Relaxed structures from a DFT study of interstitial Ga at the 90° Shockley partial in Si (Fd-3m)

They can include metastable forms and reference structures, such as a clean host or a free molecule. Learned potentials proposed many of the starting structures, and made any amorphous part.

The defect in the dipole's cell (GaSi576, net moment 1 μB), relaxed in r2SCAN:
577
Lattice="18.8433 -18.9121 -0.0004 21.0148 18.9121 -0.0003 0 0 15.3992" pbc="T T T"
Si 16.468 -12.983 0.043
Si 23.087 -12.991 0.044
Si 18.681 -12.198 0.038
Si 25.259 -12.156 0.037
Si 11.937 -9.84 0.032
Si 14.174 -9.041 -0.001
Si 9.705 -5.785 0.047
Si 30.734 5.818 0.04
Si 32.964 6.677 0.047
Si 26.258 9.052 0.004
Si 28.495 9.862 0.032
Si 15.172 12.174 0.028
Si 21.757 12.209 0.036
Si 17.353 12.987 0.029
Si 23.972 12.997 0.047
Si 21.015 -16.151 0.098
Si 16.578 -15.342 0.081
Si 7.475 -6.653 0.051
Si 9.695 -3.37 0.067
Si 31.798 -2.891 0.106
Si 5.071 -2.748 0.106
Si 38.012 -0.393 0.148
Si 35.388 2.763 0.086
Si 8.649 2.899 0.128
Si 30.749 3.411 0.058
Si 4.346 3.569 0.1
Si 17.268 15.334 0.07
Si 23.876 15.357 0.088
Si 19.439 16.157 0.085
Si 2.492 0.403 0.183
Si 35.782 0.415 0.172
Si 4.746 -0.392 0.257
Si 31.397 -0.61 0.482
Si 9.091 0.621 0.532
Si 11.358 0.631 1.425
Si 28.967 -0.676 1.466
Si 15.736 -0.394 1.691
Si 24.636 0.397 1.711
Si 26.402 -3.599 1.817
Si 13.145 -3.471 1.824
Si 19.889 -3.542 1.829
Si 28.626 -2.956 1.816
Si 15.444 -2.739 1.82
Si 22.122 -2.739 1.822
Si 22.381 -0.388 1.76
Si 17.995 0.397 1.756
Si 18.282 2.746 1.816
Si 24.969 2.739 1.835
Si 11.776 2.913 1.784
Si 20.519 3.55 1.831
Si 27.272 3.469 1.83
Si 13.99 3.599 1.802
Si 14.054 5.938 1.842
Si 15.302 -9.829 1.928
Si 21.944 -9.848 1.919
Si 28.522 -9.793 1.867
Si 17.531 -9.05 1.917
Si 24.139 -9.043 1.909
Si 30.739 -6.778 1.864
Si 17.557 -6.688 1.876
Si 24.152 -6.702 1.871
Si 13.084 -5.851 1.879
Si 19.787 -5.9 1.869
Si 26.356 -5.934 1.851
Si 20.631 5.909 1.868
Si 27.348 5.854 1.89
Si 16.259 6.708 1.865
Si 22.866 6.698 1.88
Si 9.688 6.802 1.861
Si 16.281 9.053 1.904
Si 22.9 9.061 1.919
Si 11.905 9.816 1.867
Si 25.132 9.845 1.932
Si 18.48 9.853 1.916
Si 17.707 -16.143 2.017
Si 19.901 -15.349 2.015
Si 13.111 -12.995 1.976
Si 19.791 -12.994 1.97
Si 15.336 -12.198 1.964
Si 21.987 -12.2 1.963
Si 10.817 -9.02 1.957
Si 10.827 -6.617 1.96
Si 32.922 -5.975 1.962
Si 6.319 -5.885 1.982
Si 32.874 -3.641 2.019
Si 6.247 -3.513 2.019
Si 35.028 -2.8 2.008
Si 8.467 -2.648 2.029
Si 32.002 2.701 2.005
Si 5.443 2.769 2.036
Si 34.243 3.546 2.011
Si 7.57 3.663 2.041
Si 7.51 5.995 1.968
Si 29.604 6.641 1.956
Si 29.611 9.042 1.957
Si 18.446 12.206 1.957
Si 25.109 12.216 1.967
Si 20.644 13.001 1.967
Si 20.543 15.357 2.01
Si 22.74 16.151 2.02
Si 1.427 -0.4 2.103
Si 34.811 -0.45 2.116
Si 39.038 0.41 2.092
Si 5.81 0.422 2.207
Si 32.606 0.302 2.264
Si 8.089 -0.31 2.391
Ga 30.173 1.058 2.684
Si 12.371 -0.302 3.419
Si 27.798 0.228 3.527
Si 14.663 0.408 3.591
Si 25.373 -2.791 3.744
Si 12.023 -2.644 3.741
Si 25.562 -0.451 3.667
Si 19.066 -0.398 3.689
Si 21.316 0.409 3.696
Si 14.996 2.751 3.719
Si 17.218 3.542 3.744
Si 10.774 3.761 3.735
Si 18.635 -9.845 3.848
Si 25.225 -9.824 3.839
Si 20.848 -9.057 3.839
Si 14.179 -9.035 3.849
Si 27.422 -9.048 3.794
Si 14.201 -6.658 3.808
Si 20.867 -6.702 3.8
Si 27.419 -6.728 3.78
Si 29.641 -6.053 3.782
Si 16.453 -5.897 3.796
Si 23.077 -5.908 3.793
Si 29.644 -3.748 3.766
Si 23.159 -3.56 3.756
Si 16.547 -3.535 3.751
Si 18.805 -2.749 3.752
Si 28.369 2.644 3.758
Si 21.603 2.758 3.753
Si 23.865 3.545 3.76
Si 17.324 5.899 3.785
Si 23.972 5.908 3.801
Si 10.781 6.066 3.774
Si 13 6.744 3.772
Si 19.54 6.699 3.797
Si 26.228 6.672 3.814
Si 13.003 9.064 3.792
Si 19.573 9.057 3.836
Si 15.199 9.841 3.835
Si 21.788 9.849 3.848
Si 21.014 -16.152 3.95
Si 16.572 -15.348 3.937
Si 16.462 -12.989 3.896
Si 23.086 -12.992 3.895
Si 18.676 -12.204 3.889
Si 25.258 -12.158 3.887
Si 11.943 -9.829 3.88
Si 7.476 -6.654 3.902
Si 9.706 -5.786 3.897
Si 9.696 -3.37 3.918
Si 31.757 -2.837 3.92
Si 30.753 3.473 3.937
Si 30.743 5.874 3.907
Si 32.979 6.693 3.899
Si 26.258 9.054 3.853
Si 28.495 9.86 3.883
Si 15.169 12.176 3.882
Si 21.757 12.209 3.887
Si 17.348 12.996 3.89
Si 23.972 12.996 3.897
Si 17.258 15.345 3.945
Si 23.876 15.357 3.939
Si 19.432 16.161 3.944
Si 5.071 -2.748 3.957
Si 37.977 -0.391 4.03
Si 2.491 0.403 4.038
Si 35.38 2.756 3.952
Si 8.649 2.899 3.978
Si 4.345 3.568 3.951
Si 4.746 -0.392 4.108
Si 35.725 0.401 4.079
Si 31.307 -0.541 4.279
Si 9.092 0.621 4.381
Si 28.97 -0.619 5.348
Si 11.36 0.631 5.274
Si 15.736 -0.394 5.542
Si 22.35 -0.39 5.636
Si 17.994 0.397 5.609
Si 24.587 0.406 5.615
Si 11.777 2.913 5.633
Si 28.521 -9.795 5.717
Si 30.736 -6.786 5.714
Si 17.553 -6.692 5.728
Si 24.151 -6.703 5.722
Si 13.084 -5.852 5.729
Si 19.783 -5.904 5.722
Si 26.356 -5.938 5.704
Si 26.408 -3.604 5.673
Si 13.146 -3.472 5.674
Si 19.883 -3.545 5.684
Si 28.618 -2.907 5.66
Si 15.444 -2.74 5.67
Si 22.114 -2.743 5.68
Si 18.281 2.746 5.667
Si 24.951 2.744 5.686
Si 20.518 3.55 5.682
Si 27.256 3.475 5.709
Si 13.991 3.599 5.652
Si 14.054 5.938 5.692
Si 20.631 5.909 5.718
Si 27.341 5.861 5.734
Si 16.259 6.707 5.715
Si 22.865 6.699 5.73
Si 9.688 6.801 5.71
Si 11.905 9.811 5.716
Si 13.101 -13.01 5.829
Si 19.79 -12.994 5.821
Si 15.326 -12.206 5.816
Si 21.986 -12.201 5.814
Si 15.296 -9.836 5.779
Si 21.944 -9.848 5.77
Si 17.526 -9.055 5.769
Si 10.816 -9.022 5.809
Si 24.139 -9.044 5.761
Si 10.827 -6.618 5.81
Si 6.32 -5.886 5.832
Si 32.904 -5.948 5.796
Si 7.51 5.994 5.818
Si 29.594 6.647 5.822
Si 29.607 9.045 5.814
Si 16.281 9.052 5.754
Si 22.9 9.062 5.768
Si 25.132 9.845 5.781
Si 18.48 9.852 5.766
Si 18.445 12.205 5.809
Si 25.109 12.216 5.817
Si 20.643 13.001 5.817
Si 17.706 -16.142 5.871
Si 19.901 -15.349 5.868
Si 32.838 -3.605 5.85
Si 6.247 -3.514 5.869
Si 34.983 -2.751 5.863
Si 8.468 -2.648 5.879
Si 31.967 2.684 5.878
Si 5.443 2.769 5.886
Si 34.194 3.53 5.861
Si 7.57 3.662 5.89
Si 20.541 15.357 5.863
Si 22.738 16.15 5.872
Si 1.425 -0.401 5.957
Si 34.604 -0.404 6.001
Si 39.035 0.411 5.952
Si 5.812 0.422 6.057
Si 8.09 -0.31 6.24
Si 32.309 0.338 6.173
Si 12.372 -0.302 7.269
Si 27.972 0.314 7.311
Si 14.663 0.408 7.442
Si 19.053 -0.399 7.549
Si 25.696 -0.401 7.489
Si 27.422 -9.051 7.645
Si 27.42 -6.732 7.63
Si 29.639 -6.053 7.627
Si 16.447 -5.902 7.648
Si 23.09 -5.892 7.643
Si 29.641 -3.749 7.597
Si 16.542 -3.54 7.604
Si 23.185 -3.537 7.607
Si 18.8 -2.752 7.606
Si 25.404 -2.747 7.589
Si 12.023 -2.644 7.591
Si 21.298 0.41 7.565
Si 28.386 2.647 7.613
Si 14.996 2.752 7.569
Si 21.596 2.759 7.608
Si 17.218 3.542 7.595
Si 23.859 3.548 7.617
Si 10.775 3.761 7.584
Si 17.324 5.898 7.635
Si 10.782 6.066 7.623
Si 13 6.744 7.622
Si 19.54 6.699 7.648
Si 13.002 9.064 7.642
Si 16.461 -12.989 7.746
Si 23.087 -12.992 7.745
Si 18.675 -12.202 7.739
Si 25.258 -12.158 7.737
Si 11.93 -9.849 7.732
Si 18.638 -9.843 7.698
Si 25.225 -9.826 7.69
Si 20.851 -9.051 7.69
Si 14.168 -9.048 7.7
Si 14.194 -6.667 7.659
Si 20.877 -6.693 7.651
Si 9.706 -5.786 7.747
Si 30.718 5.797 7.749
Si 23.97 5.91 7.652
Si 26.227 6.673 7.665
Si 32.951 6.664 7.749
Si 19.573 9.057 7.686
Si 26.257 9.055 7.702
Si 21.788 9.849 7.698
Si 15.195 9.851 7.677
Si 28.493 9.864 7.738
Si 15.16 12.19 7.717
Si 21.757 12.209 7.736
Si 17.34 13.007 7.733
Si 23.972 12.996 7.747
Si 21.015 -16.152 7.8
Si 16.562 -15.349 7.786
Si 7.475 -6.652 7.754
Si 9.696 -3.371 7.767
Si 31.764 -2.867 7.803
Si 5.071 -2.748 7.806
Si 35.364 2.76 7.798
Si 8.65 2.9 7.827
Si 30.722 3.381 7.768
Si 4.346 3.568 7.801
Si 17.239 15.36 7.782
Si 23.876 15.356 7.789
Si 19.419 16.162 7.789
Si 37.942 -0.392 7.868
Si 2.494 0.403 7.887
Si 35.677 0.401 7.914
Si 4.748 -0.392 7.958
Si 31.302 -0.588 8.18
Si 9.094 0.622 8.23
Si 29.043 -0.613 9.137
Si 11.36 0.632 9.123
Si 15.73 -0.394 9.396
Si 24.643 0.405 9.434
Si 26.426 -3.587 9.516
Si 13.143 -3.473 9.525
Si 19.89 -3.542 9.534
Si 28.64 -2.897 9.496
Si 15.441 -2.74 9.522
Si 22.125 -2.737 9.528
Si 22.387 -0.386 9.476
Si 17.988 0.398 9.466
Si 18.279 2.746 9.519
Si 24.964 2.748 9.534
Si 11.777 2.914 9.483
Si 27.267 3.482 9.542
Si 13.991 3.6 9.502
Si 20.516 3.55 9.536
Si 14.054 5.938 9.542
Si 15.295 -9.838 9.629
Si 21.947 -9.844 9.619
Si 28.522 -9.796 9.567
Si 17.526 -9.054 9.618
Si 24.143 -9.038 9.61
Si 30.737 -6.784 9.562
Si 17.555 -6.692 9.577
Si 24.161 -6.694 9.572
Si 13.082 -5.854 9.579
Si 19.787 -5.901 9.571
Si 26.366 -5.925 9.551
Si 20.631 5.908 9.569
Si 27.338 5.861 9.588
Si 16.258 6.711 9.561
Si 22.865 6.699 9.582
Si 9.689 6.801 9.561
Si 16.279 9.057 9.597
Si 22.9 9.062 9.618
Si 11.904 9.812 9.566
Si 25.132 9.844 9.632
Si 18.478 9.856 9.612
Si 17.703 -16.142 9.716
Si 19.899 -15.349 9.715
Si 13.095 -13.016 9.678
Si 19.791 -12.993 9.669
Si 15.322 -12.209 9.665
Si 21.988 -12.198 9.663
Si 10.814 -9.025 9.658
Si 10.826 -6.621 9.66
Si 32.913 -5.97 9.654
Si 6.319 -5.884 9.682
Si 32.852 -3.637 9.714
Si 6.248 -3.513 9.718
Si 34.987 -2.756 9.718
Si 8.468 -2.648 9.728
Si 31.961 2.66 9.723
Si 5.445 2.769 9.735
Si 34.184 3.524 9.711
Si 7.572 3.663 9.74
Si 7.511 5.994 9.668
Si 29.597 6.629 9.663
Si 29.61 9.034 9.66
Si 18.441 12.21 9.652
Si 25.11 12.215 9.666
Si 20.64 13.002 9.664
Si 20.536 15.358 9.707
Si 22.735 16.15 9.718
Si 1.417 -0.401 9.798
Si 39.023 0.409 9.785
Si 34.62 -0.408 9.87
Si 5.817 0.423 9.904
Si 32.333 0.318 10.049
Si 8.094 -0.31 10.089
Si 12.367 -0.302 11.12
Si 28.045 0.31 11.145
Si 25.746 -0.396 11.32
Si 14.657 0.409 11.293
Si 29.65 -3.741 11.444
Si 25.421 -2.739 11.434
Si 12.021 -2.644 11.441
Si 19.068 -0.399 11.394
Si 21.321 0.408 11.405
Si 14.994 2.752 11.42
Si 17.215 3.545 11.445
Si 10.775 3.761 11.434
Si 18.64 -9.84 11.547
Si 25.228 -9.822 11.539
Si 14.169 -9.047 11.549
Si 20.854 -9.047 11.539
Si 27.424 -9.046 11.494
Si 14.195 -6.667 11.509
Si 20.882 -6.689 11.5
Si 27.425 -6.726 11.478
Si 29.644 -6.046 11.476
Si 16.448 -5.901 11.497
Si 23.096 -5.886 11.491
Si 16.545 -3.539 11.452
Si 23.198 -3.53 11.454
Si 18.804 -2.75 11.454
Si 28.399 2.652 11.455
Si 21.605 2.759 11.456
Si 23.868 3.547 11.465
Si 17.322 5.902 11.483
Si 23.972 5.909 11.503
Si 10.781 6.065 11.474
Si 13 6.744 11.472
Si 19.539 6.7 11.496
Si 26.228 6.673 11.518
Si 13.002 9.064 11.492
Si 19.572 9.057 11.532
Si 15.199 9.84 11.529
Si 21.788 9.849 11.547
Si 21.017 -16.151 11.645
Si 16.565 -15.347 11.633
Si 16.463 -12.987 11.594
Si 23.088 -12.99 11.593
Si 18.677 -12.2 11.588
Si 25.26 -12.156 11.587
Si 11.931 -9.848 11.582
Si 7.475 -6.654 11.601
Si 9.705 -5.787 11.597
Si 9.695 -3.371 11.617
Si 35.369 2.76 11.644
Si 30.733 3.379 11.616
Si 4.348 3.57 11.648
Si 30.722 5.796 11.598
Si 32.953 6.665 11.598
Si 26.257 9.054 11.554
Si 28.495 9.86 11.583
Si 15.169 12.174 11.572
Si 21.757 12.209 11.583
Si 17.344 13.002 11.584
Si 23.973 12.995 11.595
Si 17.247 15.354 11.632
Si 23.877 15.355 11.635
Si 19.425 16.161 11.639
Si 31.779 -2.878 11.658
Si 5.071 -2.748 11.654
Si 37.963 -0.392 11.717
Si 2.498 0.405 11.724
Si 8.65 2.899 11.677
Si 4.75 -0.391 11.801
Si 35.707 0.404 11.764
Si 31.346 -0.598 12.063
Si 9.091 0.621 12.082
Si 29.082 -0.61 13.001
Si 11.357 0.632 12.975
Si 15.732 -0.393 13.241
Si 28.651 -2.89 13.347
Si 22.407 -0.387 13.318
Si 17.99 0.399 13.307
Si 24.672 0.401 13.27
Si 11.776 2.913 13.334
Si 28.521 -9.795 13.417
Si 30.738 -6.783 13.411
Si 17.557 -6.69 13.426
Si 24.164 -6.69 13.42
Si 13.083 -5.852 13.429
Si 19.789 -5.9 13.419
Si 26.37 -5.919 13.399
Si 26.435 -3.581 13.365
Si 13.144 -3.471 13.373
Si 19.894 -3.541 13.381
Si 15.442 -2.739 13.37
Si 22.129 -2.736 13.374
Si 18.28 2.748 13.366
Si 24.977 2.746 13.383
Si 27.282 3.476 13.393
Si 13.989 3.6 13.353
Si 20.518 3.551 13.382
Si 14.053 5.939 13.392
Si 20.631 5.91 13.418
Si 27.344 5.859 13.438
Si 16.259 6.709 13.414
Si 22.866 6.698 13.432
Si 9.688 6.801 13.41
Si 11.904 9.813 13.416
Si 13.102 -13.012 13.527
Si 19.794 -12.99 13.518
Si 15.327 -12.205 13.513
Si 21.99 -12.195 13.512
Si 15.297 -9.835 13.478
Si 21.95 -9.841 13.468
Si 17.528 -9.053 13.467
Si 10.816 -9.023 13.508
Si 24.145 -9.034 13.459
Si 10.827 -6.619 13.509
Si 32.919 -5.981 13.505
Si 6.319 -5.885 13.531
Si 7.511 5.994 13.518
Si 29.599 6.637 13.508
Si 29.611 9.039 13.508
Si 16.281 9.053 13.451
Si 22.9 9.061 13.468
Si 18.481 9.85 13.461
Si 25.132 9.844 13.483
Si 18.448 12.201 13.498
Si 25.108 12.215 13.517
Si 20.645 12.999 13.513
Si 17.712 -16.139 13.561
Si 19.905 -15.345 13.562
Si 32.866 -3.652 13.562
Si 6.246 -3.513 13.567
Si 34.999 -2.762 13.568
Si 8.466 -2.648 13.578
Si 1.439 -0.4 13.64
Si 39.058 0.415 13.621
Si 31.976 2.663 13.573
Si 5.443 2.769 13.585
Si 34.195 3.529 13.558
Si 7.57 3.663 13.59
Si 20.546 15.354 13.553
Si 22.742 16.15 13.565
Si 34.658 -0.411 13.712
Si 5.81 0.422 13.754
Si 8.088 -0.31 13.939
Si 32.385 0.329 13.911
Si 12.37 -0.302 14.969
Si 28.046 0.316 14.993
Si 14.661 0.409 15.142
Si 19.066 -0.398 15.235
Si 25.746 -0.399 15.176
Si 21.317 0.408 15.239
Si 27.423 -9.045 15.344
Si 20.881 -6.69 15.348
Si 27.424 -6.725 15.329
Si 29.644 -6.045 15.327
Si 16.45 -5.899 15.345
Si 23.094 -5.888 15.34
Si 29.658 -3.739 15.295
Si 16.545 -3.537 15.3
Si 23.194 -3.532 15.302
Si 18.804 -2.749 15.299
Si 25.416 -2.741 15.28
Si 12.022 -2.644 15.29
Si 28.423 2.655 15.313
Si 14.995 2.752 15.269
Si 21.605 2.758 15.303
Si 17.217 3.543 15.294
Si 23.871 3.542 15.311
Si 10.774 3.761 15.284
Si 17.323 5.9 15.334
Si 10.781 6.066 15.323
Si 12.999 6.745 15.322
Si 19.539 6.7 15.347
Si 13.002 9.065 15.342
Si 18.641 -9.839 15.396
Si 25.227 -9.823 15.388
Si 20.855 -9.047 15.388
Si 14.198 -6.662 15.358
Si 23.974 5.906 15.352
Si 26.231 6.669 15.368
Si 19.573 9.058 15.385
Si 15.2 9.84 15.382
Si 21.788 9.849 15.397
